{"compound": "LuLaF6", "space_group": "P2/m, #10", "system": "+2.4% [010] uniaxial strain, lateral dimensions fixed", "method": "HSE06@PBE", "remark": "doubtful: the result may have an error that comes from the set-up or the analysis", "theoretical energy gap [eV]": 10.94}
{"compound": "Pb4C3Ge", "space_group": "Amm2, #38", "system": "-3% equibiaxial strain in (010), other strain components zero", "method": "r2SCAN", "density of states N(E) averaged over approximately EF ± 0.2 eV [states/eV per atom]": 0.160, "average of the two in-plane principal stresses (tension taken as positive) [GPa]": -5.633}
{"compound": "VSnS4", "space_group": "Cmmm", "system": "at 3 GPa", "method": "PBEsol", "density of states N(E) averaged over approximately EF ± 0.2 eV [states/eV per atom]": 0.364, "spin polarisation in the vicinity of the Fermi level [%]": 60.52, "largest atomic spin magnetic moment [Bohr magnetons]": 1.074}
{"compound": "Al3CuCo", "space_group": "P3m1, #156", "system": "ε_biax = -1% in the (11-20) plane", "method": "EAM (force field)", "strain energy per atom [meV/atom]": 0.805, "average of the two in-plane principal stresses (tension taken as positive) [GPa]": -0.823}